First-principles data

- orthorhombic NiVF4 [Cmmm]: LDA+U, by the generalised Bloch theorem gain of a spin spiral over the lowest collinear order, by the generalised Bloch theorem 0.0 meV per magnetic atom